crystal  symmetry  experiment  theory  formation energy [eV/atom]
I$_{6}$MnTl$_{4}$  Im$\bar{3}$m  -  r2SCAN+U+rVV10  -0.68
sodium triborate  Cc  Na2B6O10 (phase not stated): formation enthalpy -1094.7 kcal/mol, or -2.6373 eV/atom (polycrystal, 298 K, solution calorimetry)  PBE  -2.36
Al$_{2}$Mg$_{2}$N$_{5}$Sb  P2$_{1}$  -  r2SCAN  -0.97
lutetium fluoride  R$\bar{3}$  LuF3 (orthorhombic, Pnma): formation enthalpy -1701 kJ/mol  PBE  -3.88
LiFeS2  I-42d  -  PBE  -0.76
Cl$_{4}$CrLi$_{2}$  C2/m  -  r2SCAN+U  -1.75
Mn$_{2}$MoN$_{4}$Na$_{2}$  I$\bar{4}$2m  -  r2SCAN  -0.41
rhombohedral barium bismuthate  R$\bar{3}$  -  r2SCANh  -1.96
NiCo3FeSe5  C2  -  r2SCAN  -0.28
LiTl2TaS4  Ama2  -  PBE  -0.84
LuMg$_{3}$  R3m  -  r2SCAN  -0.02
Fe$_{3}$OsSb$_{8}$  P2/m  -  r2SCAN  0.05
FeS$_{2}$Tl  C2/m  -  r2SCAN+rVV10  -0.56
BaPdF4  I4/mcm  -  r2SCAN+rVV10  -2.84
LaPt2BeSi  P4/nmm  -  PBE  -0.93
Rh$_{3}$Te$_{4}$  Fd$\bar{3}$m  -  PBE  -0.35
Cs$_{2}$InO$_{5}$Pa  Imma  -  r2SCAN  -2.50
Co$_{2}$F$_{6}$Li  P312  -  r2SCAN+U  -2.45
CsFeMo2O8  C2/m  -  r2SCAN+U  -2.00
Cs$_{2}$Se$_{5}$Sn$_{2}$  I$\bar{4}$2m  -  r2SCAN+rVV10  -0.83
BrHg$_{2}$I  I4mm  -  r2SCAN+D4  -0.41
AsCoTe  P2$_{1}$3  -  r2SCAN+rVV10  -0.23
LiAg3VO4  C2/m  -  r2SCAN+rVV10  -1.48
AuCl$_{2}$SY  Pnma  -  r2SCAN  -1.78
BiLaOSe$_{2}$  P4/nmm  -  HSE06+D3  -1.88
Be$_{3}$Fe  P6$_{3}$/mmc  -  PBE  -0.17
O$_{6}$Se$_{2}$Tc  Imm2  -  r2SCAN+rVV10  -1.03
CaPt$_{2}$Si$_{2}$  I4/mmm  -  r2SCAN  -0.96
L12 Mn3Pt  Pm-3m  -  PBE  -0.20
Cs2AgCuO2  C2/m  -  r2SCANh  -0.95
Br$_{6}$Ga$_{2}$ILi  P2$_{1}$  -  r2SCAN+rVV10  -1.01
CLu$_{2}$  R$\bar{3}$m  -  r2SCAN  -0.48